Calculated properties

compound; space group; case; method; remark; result
Al3O3N glass; -; one H2 molecule, lowest-energy site in one cell, centered 2.21 Å from the nearest atom of the pristine glass, shortest contact H–O 2.04 Å; r2SCAN+rVV10; "not checked against measurements; a learned potential made the glass; for the intact gas, which may also react with the glass"; "E_sol (vs. free gas, < 0 if bound) 0.59 eV; zero-point energy (ZPE) contribution to the energy of solution 0.20 eV"
Si-O bond-breaking step in wet etching of SiO2 (modeled by the SiF3-OSi(OH)2F cluster) by liquid water; -; pure water, 3 explicit water molecules added, via the associative pathway; r2SCAN-D4/SMD//B3LYP-D4; "this method missed its lab check; in ωB97M-V/SMD it lies below a neighboring minimum, so is no barrier from that side"; Gibbs free energy change at 25 °C from the isolated reactants to the third transition state (transfer of hydrogen) 10.1 kJ/mol
single N-for-O substitution in an amorphous InGaZnO4 model obtained by cooling at 270 K ps⁻¹; -; O site originally coordinated by two Zn (1.87, 1.98 Å) and two In (2.08, 2.22 Å), Fermi level at the CBM, relative to ½N2 and ½O2; hybrid DFT (HSE06); "a learned potential made the glass; not checked against measurements, and a related check on crystals missed; one site in one model; includes a lasting rearrangement of the glass"; charged-state formation energy (q = +1) 5.37 eV
α-GeTe; R3m; Nb on Ge's site; r2SCAN+rVV10; -; "net atomic charge of Nb from Bader analysis, defect charge state +2 1.30 e; net atomic charge of Nb from Bader analysis, defect charge state +1 1.18 e; net atomic charge of Nb from Bader analysis, defect charge state 0 1.02 e"
clean Si(001)-2×1; -; reaction P (adatom) + Si (top layer) → P (top layer) + Si (adatom) (an adatom's exchange into the top layer), 2.36 nm² cell; r2SCAN+rVV10; "not checked against measurements; a bare dimer is flat rather than buckled in some state"; reaction energy to the product, at the best site found -0.36 eV
SiH4 adsorbate on a hydroxylated Y2O3(111) surface (bixbyite structure) with a bridging OH coverage of 3.1 per nm²; -; molecular adsorbate, areal density 0.52 nm⁻²; r2SCAN+rVV10; -; "slab deformation energy 0.34 eV; distortion energy of the adsorbate, E_dist,ads 1.00 eV; ΔE_int of the deformed adsorbate and slab -2.23 eV; dispersion component of the adsorption energy from the nonlocal correlation functional -0.21 eV; ΔZPE_ads 0.06 eV; largest harmonic wavenumber of the adsorbed species 1997 cm-1"
reaction CuCl(OH2)(g) + e⁻ → Cu(OH2)⁻(g, weakly bound fragment complex) + Cl(g); -; -; ωB97M-V//ωB97X-D3(BJ); not checked against measurements; thermochemical onset at 0 K 3.43 eV
Ru(01-19) surface; P63/mmc, hexagonal; off-cut from (0001), not reconstructed; RPBE on rescaled PBEsol geometries; not checked against measurements; γ_surf 2.62 J m⁻²
monoclinic ZrO2; -; complex of oxygen-site fluorine and zirconium-site silicon, charge-state-specific ground-state geometry; hybrid DFT (HSE06); not checked against measurements; "change in charged-state formation energy at E_F = VBM, q = -1, hydrostatic ΔV/V = -1.5% 155 meV; change in charged-state formation energy at E_F = VBM, q = -1, hydrostatic ΔV/V = +1.5% -140 meV; strain-induced shift in formation energy under -2% in-plane biaxial strain on (001), q = -1, E_F = E_VBM 120 meV; strain-induced shift in formation energy under +2% in-plane biaxial strain on (001), q = -1, E_F = E_VBM -255 meV; formation energy change ΔE_form at the VBM for defect charge -1 (uniaxial stress ∥ [100], -1% strain) 96 meV; formation energy change ΔE_form at the VBM for defect charge -1 (uniaxial stress ∥ [100], +1% strain) -102 meV"
gaseous AlMe(OSiMe3); -; name: methyl(trimethylsiloxo)aluminium; ωB97X-D3(BJ); -; "central atom–ligand distance d(Al–C) 1.967 Å; Al–O interatomic distance 1.692 Å; carbon–aluminum–oxygen angle 116 deg"
AlN; -; nitrogen-on-aluminum antisite, net magnetization 0 μB (q = +2), 1 μB (q = +1); DFT (r2SCAN); -; "ΔQ in the one-dimensional configuration coordinate diagram (+2/+1) 2.97 amu^½ Å; largest shift in atomic position between the relaxed +2 and +1 charge states 0.52 Å"
neighbouring pair of S vacancies, one in the top and one in the bottom S sublayer, in free-standing monolayer 1T-ZrS2; -; -; r2SCAN+rVV10; "a shallow level, mostly set by the cell's size; depends on the cell's size; such values missed their lab check"; "transition level ε(1+/2+) measured from the VBM 1.01 eV; transition level ε(1+/2+) measured down from the CBM 0.53 eV; absolute (+2/+1) transition level (vacuum level = 0) -5.79 eV"
α-quartz SiO2; P3221; vacancy of Si next to interstitial H, charge -2, spin 1/2, about C1 symmetry, nucleus: Si with 4 O at 1.60 to 1.68 Å, 3.86 Å from the atom with the most spin; r2SCAN on HSE06 geometries; -; ∫(ρ↑ − ρ↓) dV over the atom's Voronoi cell 0.002 electrons
a single Cu adatom on bare β-Si3N4(0001); -; -; transition-state theory on HSE06//r2SCAN+rVV10 with r2SCAN+rVV10's prefactor; "the same calculation in r2SCAN+rVV10 missed its lab check on barriers; the surface is metastable, as it has a lower form"; "single-path hopping rate in the most favourable direction at 25 °C 980 s⁻¹; single-path hopping rate in the most favourable direction at 100 °C 79000 s⁻¹; single-path hopping rate in the most favourable direction at 250 °C 1.2e+07 s⁻¹; single-path hopping rate in the most favourable direction at 400 °C 1.9e+08 s⁻¹"
amorphous 3:2:1 indium-gallium-zinc oxide; -; "In atom (bonded to 5 O; 2.91 Å from the defect) at interstitial H (charge -1; as a hydroxyl; nearest metals Ga at 2.4 Å, Zn at 2.6 Å, In at 2.7 Å, Ga at 2.8 Å and In at 2.9 Å)"; HSE06 on r2SCAN geometries; "such values missed their lab check, which had only other elements; a learned potential made the glass; it may ionize in a larger cell; metals trap two of the electrons, and in HSE06 such forms are almost never as stable as charge +1"; C_Q(¹¹⁵In) 112 MHz
monoclinic HfO2; -; complex of hafnium-site niobium and an oxygen-site vacancy, 4-coordinate O site, mean O–Hf bond length 2.20 Å, spin-only moments 2 μB (charge -1) and 1 μB (charge -2); HISS; -; "ΔQ in the one-dimensional configuration coordinate diagram (-1/-2) 2.43 amu^½ Å; largest shift in atomic position between the relaxed -1 and -2 charge states 0.16 Å"